Computed values

Within MACE-MPA-0 (machine-learned potential), Fe6Ni2PdPt (No. 99) (biaxial ε∥ = -4.5%, (001) plane) is found to have an E_strain of 17.36 meV atom⁻¹ and an average in-plane stress (σxx + σyy)/2 (tensile > 0) of -6.415 GPa.
Br6Ni2Pb (No. 162) was studied in HSE06 (remark: doubtful: it includes the strain energy of another functional's geometry), where its enthalpy of formation equals -1.0 eV atom⁻¹.
Within PBEsol, Co2FeSi (Fm-3m) is found to have a mean atomic volume of 11 Å³/atom.
Within HSE06, Co6Fe5Pb (No. 71) is found to have a net magnetic moment μ of 2.2 μB per atom.